First-principles data

Task: estimate the PBE result for an ultrathin sheet of Se1 Te1 V1 (uniaxial strain of +1% parallel to the shortest primitive vector).
Answer: largest spin moment on one atom 1.065 μB, energy relative to the unstrained cell 0.649 meV/atom and uniaxial stress, positive in tension 0.633 N/m

Task: estimate the HSE06 result for trigonal S2 Se2 V1 W1 (space group P3m1).
Answer: largest spin moment on one atom 1.027 μB

Q: What does HSE03 give for α-iron(III) fluoride (-1.5% equibiaxial strain in (0001))?
A: The largest spin moment on one atom is 4.130 μB.
Experimentally, unstrained FeF3 (rhombohedral, R-3c) has an ordered moment of 4.45 μB (for Fe, neutron diffraction).

Q: What does LDA give for cubic Al4 Mn1 (space group Im-3m) (in the MnGa4 lattice)?
A: The largest spin moment on one atom is 0.457 μB.

Task: estimate the PBEsol result for GdScO3 (space group P3m1) (on the lattice of LaScO3).
Answer: largest spin moment on one atom 6.772 μB

Q: What does PBEsol give for rock-salt europium telluride?
A: The largest spin moment on one atom is 7.034 μB.
Measurements on EuTe (Fm-3m) find an ordered moment of 6.94 μB (NaCl type, for Eu, extrapolated to 0 K).

Q: What does PBE give for monoclinic Ni4 Pt3 (space group C2/m) (alternating spin-up and spin-down (010) planes)?
A: The largest spin moment on one atom is 0.219 μB and the energy relative to the ferromagnetic start is 53.49 meV per Ni atom.

Q: What does rVV10 give for α-molybdenum trichloride?
A: The largest spin moment on one atom is 1.261 μB.

Q: What does r2SCAN give for orthorhombic Ca2 F6 Mn1 (space group Cmce)?
A: The largest spin moment on one atom is 4.580 μB.

Q: What does LDA+U give for rhombohedral manganese orthotellurate (space group R-3) (-1.5% equibiaxial strain in (11-20)) (remark: not the ground state)?
A: The largest spin moment on one atom is 4.496 μB.

Q: What does PBE give for cubic Ce2 Ni1 O6 Zr1 (space group Fm-3m) (remark: doubtful)?
A: The largest spin moment on one atom is 1.102 μB.

Task: estimate the PBE+U result for monoclinic Mn3 O9 Pb2 (space group Cc).
Answer: largest spin moment on one atom 3.790 μB

Q: What does PBE give for CaFeOS (space group Cmc21) (-0.5% biaxial strain in the (001) plane)?
A: The largest spin moment on one atom is 3.003 μB, the energy relative to the unstrained cell is 0.331 meV/atom and the mean in-plane stress, positive in tension is -0.564 GPa.

Q: What does PBE give for orthorhombic Ag3 Ca2 Ni4 (space group Cmcm)?
A: The largest spin moment on one atom is 0.200 μB.

Task: estimate the r2SCAN result for V2Al4O9 (space group Pbam).
Answer: largest spin moment on one atom 1.860 μB

Task: estimate the PBE+U result for monoclinic Fe1 O8 Rb1 Sn3 (space group Cm).
Answer: largest spin moment on one atom 4.300 μB

Q: What does PBE+U give for CoVO2F4 (space group P31)?
A: The largest spin moment on one atom is 3.000 μB.

Q: What does r2SCAN give for orthorhombic La1 Ni2 O7 V1 (space group Pmmn)?
A: The largest spin moment on one atom is 1.780 μB.

Q: What does r2SCAN give for cubic perovskite potassium nickel trifluoride (space group Pm-3m)?
A: The largest spin moment on one atom is 1.702 μB.
In experiments on it, the ordered moment is 2.2 μB (perovskite, for Ni).

Q: What does PBE+U give for orthorhombic Na3 Ni1 O4 Pd1 (space group Cmcm)?
A: The largest spin moment on one atom is 1.060 μB.

Task: estimate the PBE result for tetragonal Cr1 Ga8 Lu2 (space group P4/mmm).
Answer: largest spin moment on one atom 2.350 μB

Task: estimate the PBE+U result for GdAu2Ga2 (space group P4/nmm).
Answer: largest spin moment on one atom 6.960 μB

Task: estimate the r2SCAN result for FeGa2P3O12 (space group C2).
Answer: largest spin moment on one atom 4.120 μB

Q: What does PBE+U give for tetragonal Co1 F6 Li1 Rh1 (space group P4_2nm)?
A: The largest spin moment on one atom is 2.790 μB.

Task: estimate the PBE+U result for rhombohedral Fe5 O8 Ti1 (space group R-3m).
Answer: largest spin moment on one atom 4.190 μB

Task: estimate the PBE+U result for trigonal Ag6 F18 Mn1 Ti2 (space group P-3m1).
Answer: largest spin moment on one atom 3.050 μB

Q: What does PBE give for orthorhombic As2 Ca2 Fe1 Pt1 (space group Pmc2_1)?
A: The largest spin moment on one atom is 2.110 μB.

Task: estimate the WC result for YBiCr2O6 (space group R3) (+2.4% biaxial strain in the (0001) plane).
Answer: largest spin moment on one atom 2.844 μB

Q: What does PW91 give for an ultrathin sheet of Cl4 Mg1 Mn1?
A: The largest spin moment on one atom is 4.349 μB.

Q: What does r2SCAN give for monoclinic Ba2 Cr3 La1 O9 (space group C2)?
A: The largest spin moment on one atom is 2.640 μB.

Q: What does r2SCAN give for rhombohedral Ba3 Ga1 Mn1 O6 (space group R-3c)?
A: The largest spin moment on one atom is 3.940 μB.

Q: What does r2SCAN give for KAg2CoO3 (space group Pnma)?
A: The largest spin moment on one atom is 2.800 μB.